Within r2SCAN+D3(BJ), orthorhombic TaTiVCu (Ama2) is found to have a heat of formation of 0.04 eV/atom.
RbLi2CuS2 (I4/mmm) was studied in optB88-vdW, where its effective mass of electrons equals 0.45 m_e.
Within r²SCAN, SrP (P-6m2) is found to have a heat of formation of -1.19 eV/atom.
rhombohedral ZrNbC2 (R3m) was studied in r²SCAN, where its volume per atom equals 12.4 Å3/atom.